With PBE0-D3(BJ)/SMD//B3LYP-D4, we obtain for the S(O)$_2$(OH)(OOH) + GeH(GeH$_3$)$_3$ reaction yielding H$_2$SO$_4$ + GeH(GeH$_3$)$_2$(OGeH$_3$) in water (in pure water, 1 M undissociated molecules, continuum solvation only) (remark: checked against only a few measurements) a Gibbs free energy change for the reaction at 25 °C of -341.2 kJ/mol.
Calculations on an In atom (bonded to 6 O; 3.88 Å from the defect) at interstitial H (charge +1; as a hydroxyl; nearest metals In at 2.6 Å, In at 2.8 Å, In at 2.9 Å, In at 2.9 Å and In at 3.1 Å) in amorphous oxide of In and Zn in the atomic ratio 5:1 with HSE06 on r2SCAN geometries (remark: such values missed their lab check, which had only other elements; a learned potential made the glass) yield a quadrupole coupling constant C_Q of ¹¹⁵In of 118 MHz.
Calculations on the reactant complex of the gas-phase ligand exchange Ti(N(CH3)2)3Cp + Zn(C2H5)2 → Ti(N(CH3)2)2(C2H5)Cp + Zn(N(CH3)2)(C2H5) (singlet) with ωB97M-V//ωB97X-D3(BJ) (remark: not checked against measurements) yield an enthalpy relative to the separated reactants at 298 K of -41.4 kJ/mol.
With r²SCAN, we obtain for an O atom (bonded to 1 Ga and 2 Zn; 3.15 Å from the defect) at an O vacancy (charge 0; the missing O was bonded to 3 Ga; nearest metals Ga at 1.6 Å, Ga at 1.7 Å, Ga at 2.4 Å, Zn at 3.0 Å and Zn at 3.4 Å) in amorphous oxide of Ga and Zn in the atomic ratio 1:1 (remark: not checked against measurements; a learned potential made the glass; with the core hole its sign may differ) an initial-state O 1s core-level binding energy shift relative to the O average in the defect-free film of 0.01 eV and an O 1s BE shift (initial state only, same atom, defective minus pristine) of -0.13 eV.
Calculations on the band of the O-H stretch of hydrogen-bonded OH bonded to Si (the lower in wavenumber of 2 such; one mode per cell) at the reacting site before the step (O)2Hf(NEtMe)2* + H2O → (O)2Hf(NEtMe)(OH)* + HNEtMe (earlier: Hf(NEtMe)4 binds at O-H and loses NEtMe as HNEtMe, then the grafted group loses NEtMe as HNEtMe to another O-H) on amorphous SiO$_2$ with 4.1 OH/nm² (cell area 1.5 nm²) with rev-vdW-DF2 (remark: such values missed their lab check in r2SCAN+rVV10; one small patch, and a learned potential made the glass) yield a harmonic frequency ω of 3343 1/cm.
Calculations on the reaction Si-F + H2S → Si-SH + HF of one molecule with one Si-F bond in fluorosilicate glass (SiOF) with 7% F (modelled as Si36F8O68) (at one 1.58 Å bond picked for a low transition state, with the attacked Si bonded to 1 F and 3 O, and the leaving F to 1 Si) with rev-vdW-DF2 on r2SCAN+rVV10 geometries (remark: the same calculation in r2SCAN+rVV10 missed its lab check on reaction energies; the glass is a bond-switching model) yield a reaction energy (relative to the gas-phase molecule and pristine glass, by-product in the gas phase, negative if exothermic) of 0.70 eV.
With RPBE on r2SCAN geometries, we obtain for the Mn interstitial in Ta$_2$AlC (space group #194) an atomic magnetic moment of manganese of 2.03 Bohr magnetons.
With LC-ωPBE-D3(BJ)/SMD//B3LYP-D4 with no outer waters and a literature proton hydration energy, we obtain for the reduction [TiOCl$_3$(H$_2$O)$_2$]⁻ + e⁻ → [TiCl$_3$(OH)$_2$(H$_2$O)]²⁻ in water (remark: the same calculation in ωB97M-V/SMD missed its lab check; the method's mean absolute error on like measurements is 0.44 V) an E⁰ vs. standard hydrogen electrode of -0.65 V.
Calculations on Ni_2/1T-PtSe$_2$ (monolayer) (minimum-energy configuration found, non-reacted with the surface) with rev-vdW-DF2 (remark: the same calculation in r2SCAN+rVV10 missed its lab check; rests on an intact structure that is metastable against reacting with the surface; the program warned about an electronic state; a cluster changed between flat and heaped in this method) yield a cluster binding energy per atom with respect to atoms in vacuum (> 0 if bound) of 3.01 eV.
Calculations on the reaction Nb-O + NH3 → Nb-NH2 + H-O of one molecule with one Nb-O bond in Nb$_2$O$_5$ glass (at one typical 2.05 Å bond of the attacked NbO7 unit, leaving O shared by 2 Nb with a bond angle of 110°, product-state values) with r2SCAN+rVV10 (remark: a learned potential made the glass; other bonds change too; the attacked bond doesn't fully break) yield a distance of the departing oxygen atom from the attacked niobium atom of 2.17 Å, a d(Nb–N) between the attacked atom and the N from the molecule of 2.19 Å, a distance of the transferred hydrogen atom from the molecule's nitrogen atom of 3.72 Å and a distance between the leaving O and the transferred H of 0.97 Å.
Calculations on the Re interstitial in vanadium nitride (space group #187) with r²SCAN (remark: not checked against measurements; it pushes an atom of V off its site) yield a heat of solution of Re from bulk rhenium of 11.73 eV.
With r²SCAN, we obtain for an ordered alloy with Sn on 1 of 8 In sites in InP (space group F-43m) (neutral In7SnP8 cell of symmetry F-43m, in shear on (111) along [11-2], other stresses relaxed) a length of the most stretched In–P bond at 17.5% shear strain of 2.541 Å, a length of the most stretched In–P bond at 21% shear strain of 2.549 Å, a length of the most stretched In–P bond at 24.5% shear strain of 2.561 Å, a length of the most stretched In–P bond at 28% shear strain of 2.575 Å, a length of the most stretched In–P bond at 31.5% shear strain of 2.591 Å and a length of the most stretched In–P bond at 35% shear strain of 2.610 Å.
Calculations on a Ga atom (neighbours O at 1.83, 1.84 and 1.84 Å; H at 1.60 Å; nearest metal Zn at 2.93 Å; 1.6 Å from the defect) at an O vacancy holding two H (charge 0; as two H on metals; the missing O was bonded to 2 Ga and 1 Zn; nearest metals Zn at 1.7 Å, Ga at 1.9 Å, Ga at 2.1 Å, Ga at 3.1 Å and Zn at 3.3 Å) in amorphous multicomponent oxide with In, Ga and Zn cations in a mole ratio of 1:2:1 with r²SCAN (remark: not checked against measurements; a learned potential made the glass; with the core hole its sign may differ) yield an initial-state Ga 1s core-level binding energy shift relative to the Ga average in the defect-free film of 0.43 eV and a Ga 1s BE shift (initial state only, same atom, defective minus pristine) of 0.53 eV.
Calculations on the bcc W Σ5 (310)[001] symmetrical tilt grain boundary containing N (interstitial, 6.3 solute atoms/nm²) with PBEsol + Landauer transport (remark: the same calculation in r2SCAN missed its lab check on pure metals' clean boundaries; the solute changed the boundary's structure; may not be converged) yield an additional specific resistance due to the solute of 0.44 fΩ m², an areal resistance of 1.46 fΩ m², an average reflection probability R of 58.2 % and an areal Landauer conductance of 0.3973 ×10¹⁵ S/m².
With ωB97M-V/C-PCM//B3LYP-D4, we obtain for NH$_3$ + Ta(O)(OH)$_2$(OTa(O)(OH)$_2$) → Ta(O)(OH)$_2$(NH$_2$) + Ta(O)(OH)$_3$ (in water) (in pure water, 1 M undissociated molecules, continuum solvation only) (remark: checked against only a few measurements) a Gibbs free energy change for the reaction at 25 °C of 57.0 kJ/mol.
Calculations on the recoil ejection of O from the surface of clean m-ZrO$_2$(-111) (cell 1.33 nm², 0 K, highest O in the slab (2 O-Zr bonds to the surface) recoiling with 13.18 eV at 25° from the outward normal, azimuth random and open, single trajectory) with r2SCAN molecular dynamics yield a restoring force on O at 5.11 fs of 4.74 eV/Å, a restoring force on O at 9.92 fs of 5.52 eV/Å, a restoring force on O at 16.31 fs of 3.47 eV/Å, a restoring force on O at 23.44 fs of 2.49 eV/Å, a restoring force on O at 32.38 fs of 1.72 eV/Å and a restoring force on O at 44.7 fs of 0.98 eV/Å.
With HSE, we obtain for Ga-on-Al substitutional defect near the amorphous Al$_2$O$_3$/amorphous InGa$_3$Zn$_2$O$_8$ heterointerface (interface 2, depth 0.3 Å into a-Al$_2$O$_3$, 4 oxygen neighbors) (remark: one site in one model; involves a charge at which the stack's own anions bond to each other; this method missed its lab check; includes rebonding) a configuration-coordinate difference ΔQ between the +2 and 0 charge states of 12.1 amu^½ Å.
Calculations on a self-supporting film (orientation (001), thickness 1.19 nm) of dimolybdenum nitride (space group #141) (thickness 18 atomic layers, T = 300 K, transport along the more conducting of the in-plane <100> axes) with PBEsol + non-self-consistent spin-orbit coupling on rescaled r2SCAN geometries (remark: not checked against measurements) yield a width-normalized ballistic conductance at ΔE$_F$ = -0.2 eV of 11.7 G₀/nm, a width-normalized ballistic conductance at ΔE$_F$ = -0.1 eV of 11.3 G₀/nm, a width-normalized ballistic conductance at ΔE$_F$ = +0.1 eV of 10.2 G₀/nm and a width-normalized ballistic conductance at ΔE$_F$ = +0.2 eV of 10.6 G₀/nm.
Calculations on AlSb:Si (F-43m, N_Si = 5.4×10²⁰ cm⁻³, 3.12% of Sb sites) (periodically repeated neutral impurity, at the pure host's r2SCAN+rVV10 lattice constants, SOC not included) with LAK on r2SCAN geometries (remark: the same calculation in HSE06 missed its lab check) yield a computed doping-induced change in the separation of the host-like conduction and valence band edges of -0.024 eV.
With HSE, we obtain for the F–P complex (F$_{C}$–P$_{C}$) in 4H-silicon carbide (4H polytype, charge +1, spin 1/2, on the quasi-cubic site of C and the quasi-cubic site of C, about C1 symmetry, nucleus: P with 4 Si at 2.16 to 2.24 Å, part of the defect, 3.54 Å from the atom with the most spin) a N↑ − N↓ in the atom's Voronoi cell of 0.020 electrons, a spin-up minus spin-down s occupation in the atom's PAW sphere of 0.003 electrons, a PAW-sphere p spin population of the atom of 0.009 electrons and a d-projected spin magnetization within the atom's PAW sphere of 0.001 electrons.
Calculations on Al diffusion along the Σ7 (111) twist grain boundary in fcc Cu with RPBE (remark: the same calculation in r2SCAN missed its lab check) yield an E$_m$ of the substitutional Al–Cu vacancy pair along [3-2-1] of 0.71 eV and an E$_m$ of the substitutional Al–Cu vacancy pair along [14-5] of 0.71 eV.
With HSE, we obtain for the Ru interstitial in magnesium aluminate spinel a closest ruthenium–oxygen distance, charge state +5 of 1.88 Å, a closest ruthenium–oxygen distance, charge state +3 of 1.99 Å, a closest ruthenium–oxygen distance, charge state +2 of 2.05 Å, a closest ruthenium–oxygen distance, charge state +1 of 2.06 Å, a closest ruthenium–oxygen distance, charge state 0 of 2.04 Å and a closest ruthenium–oxygen distance, charge state -1 of 2.06 Å.
Calculations on Si-O bond breaking by H2O, with assistance from HF, in the water-solvated Si(OH)$_2$F-OSi(OH)$_3$ cluster model of SiO$_2$ (3 additional explicit water molecules, 1 M etchant, associative mechanism) with ωB97M-V/SMD//B3LYP-D4 (remark: this method missed its lab check) yield a gas-phase electronic component of the free-energy barrier at 25 °C of -10.8 kJ/mol, a solvation part of ΔG$_{act}$ (continuum model, T = 25 °C) of -11.6 kJ/mol, a ZPE correction to the activation free energy at 25 °C of 15.1 kJ/mol, a thermal enthalpy contribution to the Gibbs free energy of activation at 25 °C of -9.1 kJ/mol and a −TΔ‡S (25 °C) of 76.6 kJ/mol.
Calculations on Co (space group P63/mmc) (under a constant hydrostatic tension of 2 GPa, in tension along [0001], other stresses relaxed, stress and strain counted from the hydrostatic state) with GGA-PBEsol (remark: past the first instability in PBEsol) yield an interatomic distance for the most elongated Co–Co neighbor pair under 12.5% tensile strain of 2.638 Å, an interatomic distance for the most elongated Co–Co neighbor pair under 15% tensile strain of 2.679 Å, an interatomic distance for the most elongated Co–Co neighbor pair under 17.5% tensile strain of 2.720 Å, an interatomic distance for the most elongated Co–Co neighbor pair under 20% tensile strain of 2.761 Å, an interatomic distance for the most elongated Co–Co neighbor pair under 22.5% tensile strain of 2.803 Å and an interatomic distance for the most elongated Co–Co neighbor pair under 25% tensile strain of 2.844 Å.